Calculated properties

1. amorphous HfO<sub>2</sub> with 6.7 OH/nm², reaction O-[C3H7Cl2Si]* + HfCl4 → O-HfCl3* + [C3H7Cl2Si]Cl* at a full inhibitor layer of trichloro(propyl)silane (bound by Si(nPr)Cl3 + H* → SiC3H7Cl2* + HCl; 2.5 per nm²), less one molecule per cell,, in-plane cell area 1.19 nm²: optB88-vdW//r²SCAN+rVV10 (remark: not checked against measurements; one patch of a glass that a learned potential made) ΔE<sub>r</sub> for forming the adsorbed products from the non-interacting reactants -0.59 eV
2. TiN (100), bare, Mo(CO)6 adsorbed on a full inhibitor layer of 1,2,4-triazole (bound by triazole → C2H2N3* + ½ H2; 5.6 per nm²), less one molecule per cell,, in-plane cell area 1.78 nm²: transition-state theory on optB88-vdW//r²SCAN+rVV10 (remark: not checked against measurements; with estimated vibrations) Arrhenius E<sub>des</sub> for intact molecular desorption at 250 °C 0.87 eV, log10[k<sub>des</sub>,mol (s⁻¹)] at 150 °C 6.1, log10[k<sub>des</sub>,mol (s⁻¹)] at 250 °C 8.1, log10[k<sub>des</sub>,mol (s⁻¹)] at 350 °C 9.4
3. bare W(110) surface, reaction MoCl5 → MoCl4* + Cl* at a full inhibitor layer of phenol (bound by phenol → C6H5O* + ½ H2; 2.7 per nm²), in-plane cell area 1.48 nm²: rev-vdW-DF2//r²SCAN+rVV10 (remark: not checked against measurements; other bonds change too; the inhibitors move aside, over an unknown barrier) ΔE<sub>r</sub> for forming the adsorbed products from the non-interacting reactants -1.71 eV
4. bare Ru(0001) surface, reaction [C4H9S]* + Ru(acac)2(CO)2 → [C4H9S]Ru(acac)2(CO)* + CO (Ru(acac)2(CO)2 = bis(acetylacetonato)dicarbonylruthenium) at a full inhibitor layer of butanethiol (bound by BuSH → C4H9S* + ½ H2; 5.7 per nm²), 1.57 nm² slab cell, gas phase at 10 Pa: transition-state theory on rev-vdW-DF2//r²SCAN+rVV10 (remark: not checked against measurements; from a constrained structure, not a true saddle; with estimated vibrations) decadic logarithm of the rate coefficient in s⁻¹ for reaction out of the adsorbed state at 250 °C -67.2